crystal & space group & system & functional & remark & length of the most stretched Hf–C bond at 32.5% tensile strain [Å] & length of the most stretched Hf–C bond at 35% tensile strain [Å] \\
\hline
HfC & Fm-3m & in tension along [110], other stresses relaxed & r2SCAN meta-GGA & past the first instability in r2SCAN & 2.689 & 2.715 \\